Simulation summary

We ran r2SCAN+rVV10 with independent particles and HSE06's gap, at long wavelengths on LaDyO2Cl2 (P4/nmm) (gap: HSE06, wavelength: 420, thickness: 500) and found that its long-wave refractive index by independent particles is 1.98 and its long-wave birefringence by independent particles is 0.028.
When V3C (#63) is calculated with r²SCAN, the density is 6.38 g/cm³, the energy above competing phases is 29 meV/atom, the cohesive energy is 5.81 eV/atom and the states at Fermi level is 0.46 per eV per atom.
When a (112)-oriented surface of Ni4H3 (#139) is calculated with r²SCAN (remark: on (112), nearest to Ni), the barrier to splitting gaseous CO2 in r2SCAN is 0.27 eV.
When Hg3ZnTe4 (I-42m) is calculated with r2SCAN+rVV10, the density is 7.41 g/cm³, the energy above competing phases is 4 meV/atom and the cohesive energy is 1.97 eV/atom.